Calculated properties

Q: What does r2SCAN meta-GGA give for HfNi5P in P4/mmm?
A: The minimum Ni–P interatomic distance is 2.24 Å and the minimum Hf–Ni interatomic distance is 2.59 Å.

Task: estimate the r2SCAN meta-GGA result for Rh$_{2}$Ga in Pnma, #62.
Answer: minimum Rh–Ga interatomic distance 2.52 Å

Q: What does r2SCAN meta-GGA give for Hf2CoRhSb2 in Pm?
A: The minimum Hf–Co interatomic distance is 2.59 Å, the minimum Co–Sb interatomic distance is 2.60 Å, the minimum Hf–Rh interatomic distance is 2.67 Å and the minimum Rh–Sb interatomic distance is 2.68 Å.

Q: What does r2SCAN meta-GGA give for Pd$_{3}$InP in P1, #1?
A: The minimum Pd–P interatomic distance is 2.34 Å and the minimum Pd–In interatomic distance is 2.66 Å.

Task: estimate the r2SCAN meta-GGA result for Mg$_{2}$HfPd$_{3}$ in Cmmm, #65.
Answer: minimum Hf–Pd interatomic distance 2.74 Å and minimum Mg–Pd interatomic distance 2.80 Å

Task: estimate the r2SCAN meta-GGA result for CsNaGeF6 in Pbcm.
Answer: minimum Ge–F interatomic distance 1.80 Å, minimum Na–F interatomic distance 2.21 Å and minimum Cs–F interatomic distance 2.99 Å

Task: estimate the r2SCAN meta-GGA result for BaCm$_{2}$Si$_{2}$S$_{8}$ in Cc, #9.
Answer: minimum Si–S interatomic distance 2.10 Å, nearest-neighbour distance d(Cm–S) 2.76 Å and minimum Ba–S interatomic distance 3.06 Å

Task: estimate the r2SCAN meta-GGA result for La$_{2}$IrPd$_{3}$As$_{4}$ in P$\bar{4}$m2, #115.
Answer: minimum Pd–As interatomic distance 2.49 Å, minimum Ir–As interatomic distance 2.55 Å and minimum La–Ir interatomic distance 3.32 Å

Task: estimate the r2SCAN+rVV10 result for Ba$_{2}$Cu in Pnma, #62.
Answer: first-neighbor distance r(Cu–Cu) 2.48 Å and minimum Ba–Cu interatomic distance 3.19 Å

Task: estimate the r2SCAN+rVV10 result for La6IrBr11 in C2/m.
Answer: minimum La–Ir interatomic distance 2.58 Å and minimum La–Br interatomic distance 3.02 Å

Q: What does r2SCAN+U give for Rb$_{2}$AgFeF$_{6}$ in Fm$\bar{3}$m, #225?
A: The minimum Fe–F interatomic distance is 1.94 Å, the minimum Ag–F interatomic distance is 2.39 Å and the minimum Rb–F interatomic distance is 3.07 Å.

Q: What does r2SCAN meta-GGA give for SrCa2Rh6P6 in Immm?
A: The first-neighbor distance r(P–P) is 2.22 Å, the minimum Rh–P interatomic distance is 2.31 Å, the minimum Ca–P interatomic distance is 3.14 Å and the minimum Sr–P interatomic distance is 3.15 Å.

Q: What does r2SCAN meta-GGA give for MgZr$_{6}$In in Pm$\bar{3}$, #200?
A: The first-neighbor distance r(Zr–Zr) is 2.82 Å, the minimum Mg–Zr interatomic distance is 3.16 Å and the minimum Zr–In interatomic distance is 3.16 Å.

Task: estimate the r2SCAN meta-GGA result for GdAgW$_{2}$O$_{8}$ in C2/m, #12.
Answer: minimum W–O interatomic distance 1.77 Å, minimum Gd–O interatomic distance 2.32 Å and minimum Ag–O interatomic distance 2.34 Å

Task: estimate the r2SCAN+U result for Ba$_{2}$Ni(BO$_{3}$)$_{2}$ in C2/m, #12.
Answer: minimum B–O interatomic distance 1.38 Å, minimum Ni–O interatomic distance 2.10 Å and minimum Ba–O interatomic distance 2.72 Å

Q: What does r2SCAN+rVV10 give for Cs1 Se3 U1 Zn1 in Cmcm?
A: The minimum Zn–Se interatomic distance is 2.43 Å, the minimum U–Se interatomic distance is 2.94 Å and the minimum Cs–Se interatomic distance is 3.62 Å.

Task: estimate the r2SCAN meta-GGA result for Y$_{5}$Rh$_{4}$Cu in P4/mmm, #123.
Answer: minimum Y–Rh interatomic distance 2.95 Å and minimum Y–Cu interatomic distance 3.01 Å

Task: estimate the r2SCAN meta-GGA result for Ti$_{2}$Bi in Cmcm, #63.
Answer: minimum Ti–Bi interatomic distance 2.90 Å and first-neighbor distance r(Ti–Ti) 2.92 Å

Q: What does r2SCAN meta-GGA give for lithium cesium molybdate (CsLiMoO$_{4}$) in P6$_{3}$, #173?
A: The minimum Mo–O interatomic distance is 1.77 Å, the minimum Li–O interatomic distance is 1.94 Å and the minimum Cs–O interatomic distance is 3.09 Å.

Q: What does r2SCAN meta-GGA give for YAg2SnSe4 in P2/m?
A: The minimum Ag–Se interatomic distance is 2.85 Å, the minimum Sn–Se interatomic distance is 2.86 Å and the minimum Y–Se interatomic distance is 2.86 Å.

Task: estimate the r2SCAN meta-GGA result for ScGa$_{2}$Al in P4/mmm, #123.
Answer: minimum Ga–Al interatomic distance 2.87 Å and minimum Sc–Ga interatomic distance 2.87 Å

Task: estimate the r2SCAN+rVV10 result for Cs4AgSb2Cl12 in R-3m.
Answer: minimum Sb–Cl interatomic distance 2.51 Å, minimum Ag–Cl interatomic distance 2.61 Å and minimum Cs–Cl interatomic distance 3.67 Å

Task: estimate the r2SCAN+U result for PaGeV$_{2}$O$_{8}$ in Cmm2, #35.
Answer: minimum Ge–O interatomic distance 1.87 Å, minimum V–O interatomic distance 1.89 Å and minimum Pa–O interatomic distance 2.07 Å

Task: estimate the r2SCAN meta-GGA result for MgPd$_{2}$Al$_{2}$ in P$\bar{3}$m1, #164.
Answer: minimum Pd–Al interatomic distance 2.49 Å and minimum Mg–Pd interatomic distance 2.64 Å

Task: estimate the r2SCAN meta-GGA result for Ir$_{9}$In$_{5}$B$_{4}$ in P$\bar{6}$2m, #189.
Answer: minimum Ir–B interatomic distance 2.10 Å and minimum Ir–In interatomic distance 2.68 Å

Q: What does r2SCAN meta-GGA give for TiNbPd$_{2}$ in P4/mmm, #123?
A: The minimum Ti–Pd interatomic distance is 2.77 Å and the first-neighbor distance r(Nb–Nb) is 2.81 Å.

Q: What does r2SCAN+rVV10 give for HgP$_{2}$ in R3m, #160?
A: The first-neighbor distance r(P–P) is 2.25 Å and the first-neighbor distance r(Hg–Hg) is 3.26 Å.

Task: estimate the r2SCAN+rVV10 result for Sr$_{6}$Bi$_{2}$NSe in P2$_{1}$/c, #14.
Answer: minimum Sr–N interatomic distance 2.59 Å, minimum Sr–Se interatomic distance 3.00 Å and minimum Sr–Bi interatomic distance 3.38 Å

Q: What does r2SCAN+rVV10 give for C$_{14}$H$_{9}$ClF$_{2}$O$_{2}$S in P$\bar{1}$, #2?
A: The minimum C–H interatomic distance is 1.08 Å, the first-neighbor distance r(C–C) is 1.33 Å, the minimum C–F interatomic distance is 1.35 Å, the minimum O–S interatomic distance is 1.44 Å and the minimum C–Cl interatomic distance is 1.73 Å.

Q: What does r2SCAN meta-GGA give for Mg$_{14}$NbZn in P$\bar{6}$m2, #187?
A: The first-neighbor distance r(Mg–Mg) is 3.02 Å, the minimum Mg–Zn interatomic distance is 3.04 Å and the minimum Mg–Nb interatomic distance is 3.05 Å.

Task: estimate the r2SCAN+rVV10 result for Ag$_{2}$MgCl$_{5}$ in C2/m, #12.
Answer: minimum Mg–Cl interatomic distance 2.45 Å and minimum Ag–Cl interatomic distance 2.51 Å

Q: What does r2SCAN meta-GGA give for MgAu$_{3}$ in Cmcm, #63?
A: The first-neighbor distance r(Au–Au) is 2.85 Å and the minimum Mg–Au interatomic distance is 2.86 Å.